Calculations on NH$_{3}$ on Mo(110) in the presence of preadsorbed EtCp (2.3 ligands/nm²) (in-plane cell area 1.75 nm²) with rev-vdW-DF2 (remark: this method missed its lab check on clean surfaces; the clean surface's cell may differ in width) yield a change in adsorption energy from the clean surface (positive if weaker) of 0.60 eV.

With rev-vdW-DF2, we obtain for atomic N adsorbed on Ru(0001) precovered with 1.3 cod per nm² (1.59 nm² cell, cod: 1,5-cyclooctadiene) (remark: this method missed its lab check on clean surfaces; the clean surface's cell may differ in width) a change in adsorption energy from the clean surface (positive if weaker) of 0.00 eV.